| Formula | Space group | Method | Distance to the next valence band [eV] |
|---|---|---|---|
| La2Na3S6Sm | C2/m | r²SCAN+rVV10 | 0.00 |
| C18H16N2O4 | P-1 | r²SCAN+rVV10 | 0.03 |
| CdSiN2 | I-42d | DFT-r2SCAN | 0.30 |
| AgAsLi2Se4 | I-4 | r²SCAN+rVV10 | 0.00 |
| Na2O8P2Sn | P-3 | DFT-r2SCAN | 0.00 |
| ordered LiTlSe0.5S1.5 | C2 | DFT-r2SCAN | 0.04 |
| AlBMg2O5 | Pbam | DFT-r2SCAN | 0.03 |
| AlCaInS4 | Cmcm | DFT-r2SCAN | 0.07 |
| ZrMo2O8 | C2/c | DFT-r2SCAN | 0.00 |
| Ba2HOBr | Cmme | r²SCAN+rVV10 | 0.00 |
| Ga2MgSe4 | P-42m | r²SCAN+rVV10 | 0.00 |
| calcite-type GaBO3 | R-3c | DFT-r2SCAN | 0.00 |
| Ag2BInSe4 | I-4 | DFT-r2SCAN | 0.81 |
| beta-LiZnPO4·H2O | - | DFT-r2SCAN | 0.00 |
| C18H28N2Si2 | P-1 | r²SCAN+rVV10 | 0.43 |
| Br5GaNa4 | C2/m | r²SCAN+rVV10 | 1.34 |
| C13H13BrN2O5 | P2_1 | r²SCAN+rVV10 | 0.00 |
| Ba3ClInS4 | I4/mcm | r²SCAN+rVV10 | 0.05 |
| ordered Cs0.25Rb0.25Na0.5Cl | P2/m | r²SCAN+rVV10 | 0.05 |
| InO9Ta3 | P2_1/m | DFT-r2SCAN | 0.00 |
| Ba3OSi | Imma | r²SCAN+rVV10 | 0.05 |
| Ca2HfO6Sn | P2_1/c | DFT-r2SCAN | 0.00 |
| HHoSe | P-6m2 | DFT-r2SCAN | 1.02 |
| AgLuO2 | P6_3/mmc | DFT-r2SCAN | 0.00 |
| AgNO3 | R-3c | DFT-r2SCAN | 0.15 |
| C4H8O2 | P-1 | r²SCAN+rVV10 | 0.01 |
| C2H8N8O6 | P-1 | r²SCAN+rVV10 | 0.03 |
| Br6Cs2GeMg | Fm-3m | r²SCAN+rVV10 | 0.44 |
| YAgTe2O8 | I-4 | DFT-r2SCAN | 0.18 |
| F5Li2NbO | C2 | DFT-r2SCAN | 0.03 |
| Cl6K3Lu | R-3 | r²SCAN+rVV10 | 0.01 |
| KLiPb2Br6 | R3 | r²SCAN+rVV10 | 0.69 |